Simulation summary

At the TASK level, an O vacancy near the interface of amorphous Al2O3 on single-layer WSe2 (d = 3.8 Å from interface 2 into a-Al2O3, local coordination 3 × Al) (remark: one site in one model; one charge is only metastable; a nearby site is lower; a lower state of another sort isn't counted; not converged with the cell's size; a lower structure may be missing; the same calculation in HSE06 missed its lab check) shows a transition level above valence band of monolayer WSe2 (+2/0) of 1.74 eV.
According to HISS, interstitial H near the interface of amorphous HfO2 on monolayer WSe2 (0.4 Å into the monolayer WSe2 from interface 2, bonded to 1 O at charge +1, bonded to 2 Hf at charge -1) (remark: one site in one model; one charge is only metastable; its depth differs with its charge; the same calculation in HSE06 missed its lab check) has a transition level above valence band of monolayer WSe2 (+1/-1) of 1.96 eV.